Simulation summary

At the r²SCAN+rVV10 level, a C atom (in C9H17N2Zr; bonded to H, 2 C and Zr; one of 5 alike) of the adsorbed product of the step O-H* + ZrCp(NMe2)3 → O-Zr(C5H5)(NMe2)2* + HNMe2 on hydroxylated m-HfO2(-111) slab with 2.3 singly coordinated and 2.3 bridge-bonded OH groups per nm² of surface (adsorbed at a surface density of 0.76 × 10¹⁴ per cm²) (remark: the product may have lower forms) shows a C-H bond distance of 1.08 Å, a shortest C–C bond length of 1.41 Å, a longest C-C bond distance of 1.42 Å, a C-Zr bond distance of 2.61 Å and a height z (z = 0 at the top heavy atom of the adsorbate-free surface) of 3.0 Å.
At the r²SCAN+rVV10 level, a C atom (bonded to H, 2 C and Pt, and to Mo of the surface) of intact adsorbed Pt(MeCp)Me3 on uncovered (110) face of molybdenum (adsorbed at a surface density of 0.89 × 10¹⁴ per cm²) (remark: partly dissociated, with a bond stretched by over 18%) shows a C-H bond distance of 1.11 Å, a shortest C–C bond length of 1.50 Å, a longest C-C bond distance of 1.52 Å, a C-Pt bond distance of 2.29 Å, a C(adsorbate)-Mo(surface) bond distance of 2.30 Å and a height z (z = 0 at the top heavy atom of the adsorbate-free surface) of 2.3 Å.
At the r²SCAN+rVV10 level, a C atom (in C7H9O3Ru; bonded to H, O and 2 C; one of 2 alike) of the adsorbed product of the step O-Ru(EtCp)* + O3 → O-Ru(EtCpO3)* (earlier: Ru(EtCp)(dmpd) binds at O-H and loses dmpd as Hdmpd; dmpd = 2,4-dimethylpentadienyl) on α-cristobalite SiO2(101) slab with single (Q3) silanols at a coverage of 4.9 nm⁻² (adsorbed at a surface density of 0.61 × 10¹⁴ per cm²) (remark: the product may have lower forms) shows a C-H bond distance of 1.09 Å, a C-O bond distance of 1.45 Å, a shortest C–C bond length of 1.51 Å, a longest C-C bond distance of 1.56 Å and a height z (z = 0 at the top heavy atom of the adsorbate-free surface) of 1.5 Å.
At the r²SCAN+rVV10 level, a C atom (bonded to 3 H and C; one of 6 alike) of intact adsorbed SiH2(NHtBu)2 on bare Cu(111) (coverage 0.67 per nm²) shows a C-H bond distance of 1.09 Å, a bonded C–C distance of 1.53 Å and a height z (z = 0 at the top heavy atom of the adsorbate-free surface) of 5.5 Å.
According to r²SCAN+rVV10, a C atom (in C7H11NZr; bonded to H, 2 C and Zr; one of 5 alike) of the adsorbed product of the step O-H* + O-Zr(C5H5)(NMe2)2* → (O)2Zr(C5H5)(NMe2)* + HNMe2 (earlier: ZrCp(NMe2)3 binds at O-H and loses NMe2 as HNMe2) on hydroxylated hexagonal La2O3(0001) (10.0 OH/nm²) (adsorbed at a surface density of 0.83 × 10¹⁴ per cm²) (remark: one of several forms of this termination; the surface is metastable, as it has a lower form; the product may have lower forms) has a C-H bond distance of 1.08 Å, a bonded C–C distance of 1.41 Å, a C-Zr bond distance of 2.65 Å and a height z (z = 0 at the top heavy atom of the adsorbate-free surface) of 3.5 Å.
According to r²SCAN+rVV10, a C atom (in C6H14N; bonded to H, N and 2 C; one of 2 alike) of the adsorbed product of the step SiH3(NiPr2) → SiH3* + NiPr2* on uncovered (0001) face of cobalt (adsorbed at a surface density of 1.19 × 10¹⁴ per cm²) (remark: the product may have lower forms) has a C-H bond distance of 1.12 Å, a C-N bond distance of 1.49 Å, a bonded C–C distance of 1.53 Å and a height z (z = 0 at the top heavy atom of the adsorbate-free surface) of 2.6 Å.
According to r²SCAN+rVV10, a C atom (bonded to H, N and 2 C; one of 2 alike) of intact adsorbed SiH3(NiPr2) on bare monoclinic ZrO2(-111) (coverage 0.75 per nm²) has a C-H bond distance of 1.09 Å, a C-N bond distance of 1.49 Å, a bonded C–C distance of 1.53 Å and a height z (z = 0 at the top heavy atom of the adsorbate-free surface) of 2.2 Å.
According to r²SCAN+rVV10, a C atom (bonded to H, 2 C and Pt, and to W of the surface) of intact adsorbed Pt(MeCp)Me3 on uncovered (110) face of tungsten (adsorbed at a surface density of 0.88 × 10¹⁴ per cm²) (remark: partly dissociated, with a bond stretched by over 18%; at best metastable, as a reacted form is lower) has a C-H bond distance of 1.09 Å, a shortest C–C bond length of 1.51 Å, a longest C-C bond distance of 1.55 Å, a C-Pt bond distance of 2.21 Å, a C(adsorbate)-W(surface) bond distance of 2.34 Å and a height z (z = 0 at the top heavy atom of the adsorbate-free surface) of 2.4 Å.
At the r²SCAN+rVV10 level, a C atom (in C9H17N2Zr; bonded to H, 2 C and Zr; one of 5 alike) of the adsorbed product of the step N-H* + ZrCp(NMe2)3 → N-Zr(C5H5)(NMe2)2* + HNMe2 on AlN(10-10) with one NH2 on each surface Al atom and one H on each surface N atom (adsorbed at a surface density of 1.08 × 10¹⁴ per cm²) (remark: the product may have lower forms) shows a C-H bond distance of 1.08 Å, a bonded C–C distance of 1.41 Å, a C-Zr bond distance of 2.62 Å and a height z (z = 0 at the top heavy atom of the adsorbate-free surface) of 3.5 Å.
At the r²SCAN+rVV10 level, a C atom (in C5H5Ni; bonded to H, 2 C and Ni; one of 5 alike) of the adsorbed product of the step Si-H* + NiCp2 → Si-Ni(C5H5)* + CpH on Si(100)-(2×1), with one H on each dimer atom (coverage 0.85 per nm²) (remark: the product may have lower forms) shows a C-H bond distance of 1.08 Å, a shortest C–C bond length of 1.42 Å, a longest C-C bond distance of 1.43 Å, a C-Ni bond distance of 2.12 Å and a height z (z = 0 at the top heavy atom of the adsorbate-free surface) of 2.6 Å.
According to r²SCAN+rVV10, a C atom (in C4H10Ga; bonded to 3 H and C; one of 2 alike) of the adsorbed product of the step O-H* + GaEt3 → O-GaEt2* + C2H6 on hydroxyl-terminated α-Al2O3(0001) at a bridging OH coverage of 15.3 nm⁻² (adsorbed at a surface density of 0.73 × 10¹⁴ per cm²) (remark: the product may have lower forms) has a C-H bond distance of 1.09 Å.
At the r²SCAN+rVV10 level, a C atom (in C4H10AlO; bonded to 3 H and C; one of 2 alike) of the adsorbed product of the step AlMe2(OiPr) → AlMe(OiPr)* + Me* on uncovered (111) face of aluminum (adsorbed at a surface density of 0.91 × 10¹⁴ per cm²) (remark: the product may have lower forms) shows a C-H bond distance of 1.09 Å, a bonded C–C distance of 1.51 Å and a height z (z = 0 at the top heavy atom of the adsorbate-free surface) of 3.9 Å.